First-principles data

Calculations on interstitial Si near the interface of SiO2 on Si(001) (model 3) (5.4 Å into Si, measured from interface 1, 4 Si bonds (q = +2), 4 Si bonds (q = -1)) with HSE (remark: one site in one model; a metastable level; the defect moves or rebonds away from this site; its depth differs with its charge; this method missed its lab check) yield a trap energy E_T − E_V for the +1/0 transition, referenced to the Si valence band of 0.47 eV, an E_CBM(Si) − ε(+1/0) of 0.66 eV, a +1/0 CTL referenced to the VBM of amorphous SiO2 of 3.88 eV and a CTL (+1/0) depth below the a-SiO2 CBM of 3.59 eV.